{"compound": "5-atom Pd cluster on bare β-Si3N4(0001)", "system": "adsorbed without reacting with the surface", "method": "GGA-PBEsol", "remark": "the same calculation in r2SCAN+rVV10 missed its lab check; the surface is metastable, as it has a lower form", "energy of the heaped or upright form less the flat-lying form [eV]": 1.92}
{"compound": "gas-phase reaction of CoCl2 with CH3CH2I giving the oxidative-addition product Co(C2H5)Cl2I", "method": "ωB97X-D3(BJ)", "activation entropy at 298 K and 1 bar (from separated reactants, quartet path) [J/(mol K)]": -145.5, "zero-point contribution to the activation enthalpy (from separated reactants, quartet path) [kJ/mol]": -2.4}